Simulation summary

According to PBEsol + Kubo-Greenwood, randomly placed Ni vacancies in Ni5Al3 (Cmmm) (6.2 per 100 lattice sites, or 10% of the Ni sites, atoms at rest, averaged over directions) (remark: not checked against measurements; may be somewhat high, as the method gives the perfect crystal a resistivity too; a cell changed shape, which a film might not allow) has a residual (zero-temperature) resistivity of 55.0 μΩ·cm and a concentration-normalised residual resistivity of the defects of 8.8 μΩ cm per % of sites.